Calculated properties

compound & symmetry & theory & remark & result \\
\hline
CdSnAsP & I212121 & r2SCAN+rVV10 and r2SCAN & signs depend on the cell's orientation & piezoelectric stress coefficient (e14) -0.08 C/m²; piezoelectric stress coefficient (e25) -0.08 C/m²; piezoelectric stress coefficient (e36) 0.00 C/m² \\
GeNb2O6 & Cc, no. 9 & r²SCAN & signs depend on the cell's orientation & piezoelectric stress coefficient (e11) 1.03 C/m²; piezoelectric stress coefficient (e12) 0.62 C/m²; piezoelectric stress coefficient (e13) 0.53 C/m²; piezoelectric stress coefficient (e15) 0.28 C/m²; piezoelectric stress coefficient (e24) 0.97 C/m²; piezoelectric stress coefficient (e26) 0.04 C/m² \\
melilite-type Sr2MnSi2O7 & - & r2SCAN+U and HSE06 & signs depend on the cell's orientation & piezoelectric stress coefficient (e14) -0.03 C/m²; piezoelectric stress coefficient (e36) -0.15 C/m² \\
Cd2Zn2Te3Se & C2, no. 5 & r2SCAN+rVV10 and r2SCAN & signs depend on the cell's orientation & piezoelectric stress coefficient (e14) 0.01 C/m²; piezoelectric stress coefficient (e16) -0.05 C/m²; piezoelectric stress coefficient (e21) -0.06 C/m²; piezoelectric stress coefficient (e22) -0.02 C/m²; piezoelectric stress coefficient (e23) 0.04 C/m²; piezoelectric stress coefficient (e25) 0.04 C/m² \\
Sc4Zr3O12 & P1 & r²SCAN & signs depend on the cell's orientation & piezoelectric stress coefficient (e21) 0.06 C/m²; piezoelectric stress coefficient (e22) 0.05 C/m²; piezoelectric stress coefficient (e23) -0.08 C/m²; piezoelectric stress coefficient (e24) -0.03 C/m²; piezoelectric stress coefficient (e25) 0.02 C/m²; piezoelectric stress coefficient (e26) 0.03 C/m² \\
Ta12MoO33 & C2, no. 5 & r²SCAN & signs depend on the cell's orientation & piezoelectric stress coefficient (e34) 0.02 C/m²; piezoelectric stress coefficient (e36) -0.03 C/m² \\
SnV4S8 & F-43m, no. 216 & r2SCAN+U and PBEsol+U & signs depend on the cell's orientation & piezoelectric stress coefficient (e34) -0.04 C/m²; piezoelectric stress coefficient (e36) 0.09 C/m² \\
Na2Co(HPO3)2 & P2_12_12_1, no. 19 & r2SCAN+U and HSE06 & signs depend on the cell's orientation & piezoelectric stress coefficient (e14) 0.06 C/m²; piezoelectric stress coefficient (e25) 0.04 C/m²; piezoelectric stress coefficient (e36) 0.00 C/m² \\
AgCuHgSiS4 & I-4, no. 82 & r²SCAN & signs depend on the cell's orientation & piezoelectric stress coefficient (e14) 0.57 C/m²; piezoelectric stress coefficient (e15) -0.15 C/m²; piezoelectric stress coefficient (e31) -0.05 C/m²; piezoelectric stress coefficient (e36) 0.03 C/m² \\
Ni2Mo3O8 & P6_3mc, no. 186 & r2SCAN+U and HSE06 & signs depend on the cell's orientation & piezoelectric stress coefficient (e15) 0.55 C/m²; piezoelectric stress coefficient (e31) 0.21 C/m²; piezoelectric stress coefficient (e33) 0.18 C/m² \\
AgCd2GaSe4 & I-42m, no. 121 & r2SCAN+rVV10 and r2SCAN & signs depend on the cell's orientation & piezoelectric stress coefficient (e14) -0.25 C/m²; piezoelectric stress coefficient (e36) -0.13 C/m² \\
HgSnS & P3m1, no. 156 & r2SCAN+rVV10 and r2SCAN & signs depend on the cell's orientation & piezoelectric stress coefficient (e15) 0.13 C/m²; piezoelectric stress coefficient (e22) -0.22 C/m²; piezoelectric stress coefficient (e31) -0.10 C/m²; piezoelectric stress coefficient (e33) 0.63 C/m² \\
GeO & Pmn2_1, no. 31 & r2SCAN+rVV10 and r2SCAN & signs depend on the cell's orientation & piezoelectric stress coefficient (e15) 0.61 C/m²; piezoelectric stress coefficient (e24) -0.11 C/m²; piezoelectric stress coefficient (e31) 0.84 C/m²; piezoelectric stress coefficient (e32) 0.01 C/m²; piezoelectric stress coefficient (e33) 0.14 C/m² \\
Y3InO6 & Cmc2_1, no. 36 & r²SCAN & signs depend on the cell's orientation & piezoelectric stress coefficient (e15) 0.24 C/m²; piezoelectric stress coefficient (e24) 0.57 C/m²; piezoelectric stress coefficient (e31) -0.23 C/m²; piezoelectric stress coefficient (e32) 1.27 C/m²; piezoelectric stress coefficient (e33) 0.37 C/m² \\
YbMgNiH4 & P2_13, no. 198 & r²SCAN & signs depend on the cell's orientation & piezoelectric stress coefficient (e14) 0.11 C/m² \\
Rb2TiF6 & P6_3mc, no. 186 & r²SCAN & signs depend on the cell's orientation & piezoelectric stress coefficient (e15) -0.02 C/m²; piezoelectric stress coefficient (e31) 0.09 C/m²; piezoelectric stress coefficient (e33) 0.11 C/m² \\
Ga4SnSe7 & Pc, no. 7 & r2SCAN+rVV10 and r2SCAN & signs depend on the cell's orientation & piezoelectric stress coefficient (e11) 0.04 C/m²; piezoelectric stress coefficient (e12) 0.02 C/m²; piezoelectric stress coefficient (e13) 0.06 C/m²; piezoelectric stress coefficient (e15) -0.02 C/m²; piezoelectric stress coefficient (e24) -0.01 C/m²; piezoelectric stress coefficient (e26) 0.08 C/m² \\
Zr7O11N2 & P1, no. 1 & r²SCAN & signs depend on the cell's orientation & piezoelectric stress coefficient (e21) -0.44 C/m²; piezoelectric stress coefficient (e22) 0.06 C/m²; piezoelectric stress coefficient (e23) -0.30 C/m²; piezoelectric stress coefficient (e24) 0.19 C/m²; piezoelectric stress coefficient (e25) -0.23 C/m²; piezoelectric stress coefficient (e26) -0.44 C/m² \\
NaHg2O2I & P6_222, no. 180 & r²SCAN & signs depend on the cell's orientation & piezoelectric stress coefficient (e14) -0.08 C/m² \\
Y2Mo3O12 & P-42_1m, no. 113 & r²SCAN & signs depend on the cell's orientation & piezoelectric stress coefficient (e14) 0.16 C/m²; piezoelectric stress coefficient (e36) 0.01 C/m² \\
Mg4B6O13 & I-43m, no. 217 & r²SCAN & signs depend on the cell's orientation & piezoelectric stress coefficient (e14) 0.12 C/m² \\
ordered MgTe0.8S0.2 & I-4m2, no. 119 & r2SCAN+rVV10 and r2SCAN & signs depend on the cell's orientation & piezoelectric stress coefficient (e15) -0.18 C/m²; piezoelectric stress coefficient (e31) -0.22 C/m² \\
Zr3Ni3Sb4 & I-43d & r²SCAN & signs depend on the cell's orientation & piezoelectric stress coefficient (e14) -1.14 C/m² \\
CaLaFeMoO6 & Pc, no. 7 & r2SCAN+U and HSE06 & signs depend on the cell's orientation & piezoelectric stress coefficient (e11) 0.24 C/m²; piezoelectric stress coefficient (e12) -0.32 C/m²; piezoelectric stress coefficient (e13) -0.09 C/m²; piezoelectric stress coefficient (e15) -0.14 C/m²; piezoelectric stress coefficient (e24) 0.07 C/m²; piezoelectric stress coefficient (e26) -0.06 C/m² \\
Cu2SiTe2Se & Cmc2_1, no. 36 & r²SCAN & signs depend on the cell's orientation & piezoelectric stress coefficient (e15) 0.06 C/m²; piezoelectric stress coefficient (e24) 0.17 C/m²; piezoelectric stress coefficient (e31) 0.06 C/m²; piezoelectric stress coefficient (e32) -0.06 C/m²; piezoelectric stress coefficient (e33) -0.51 C/m² \\
BiAl(BO3)2 & C2, no. 5 & r²SCAN & signs depend on the cell's orientation & piezoelectric stress coefficient (e14) -0.04 C/m²; piezoelectric stress coefficient (e16) -0.90 C/m²; piezoelectric stress coefficient (e21) -0.94 C/m²; piezoelectric stress coefficient (e22) -0.57 C/m²; piezoelectric stress coefficient (e23) -0.36 C/m²; piezoelectric stress coefficient (e25) 0.31 C/m² \\
Zn2Sn2As3P & C2 & r2SCAN+rVV10 and r2SCAN & signs depend on the cell's orientation & piezoelectric stress coefficient (e34) -0.02 C/m²; piezoelectric stress coefficient (e36) -0.03 C/m² \\
BaB5O7F3 & Cmc2_1, no. 36 & r²SCAN & signs depend on the cell's orientation & piezoelectric stress coefficient (e15) 0.03 C/m²; piezoelectric stress coefficient (e24) 0.06 C/m²; piezoelectric stress coefficient (e31) -0.04 C/m²; piezoelectric stress coefficient (e32) 0.23 C/m²; piezoelectric stress coefficient (e33) 0.32 C/m² \\
Bi3InTe6 & R3m, no. 160 & r2SCAN+rVV10 and r2SCAN & signs depend on the cell's orientation & piezoelectric stress coefficient (e15) -1.92 C/m²; piezoelectric stress coefficient (e22) 2.17 C/m²; piezoelectric stress coefficient (e31) -0.21 C/m²; piezoelectric stress coefficient (e33) -0.23 C/m² \\
HfZrRh2Sb2 & R3m & r²SCAN & signs depend on the cell's orientation & piezoelectric stress coefficient (e15) 0.16 C/m²; piezoelectric stress coefficient (e22) 0.22 C/m²; piezoelectric stress coefficient (e31) 0.16 C/m²; piezoelectric stress coefficient (e33) -0.31 C/m² \\
chalcopyrite-type CuPN2 & - & r²SCAN & signs depend on the cell's orientation & piezoelectric stress coefficient (e14) 0.19 C/m²; piezoelectric stress coefficient (e36) 0.11 C/m² \\
BaGaAsO & P6_3mc, no. 186 & r²SCAN & signs depend on the cell's orientation & piezoelectric stress coefficient (e15) 0.34 C/m²; piezoelectric stress coefficient (e31) 0.14 C/m²; piezoelectric stress coefficient (e33) 0.27 C/m² \\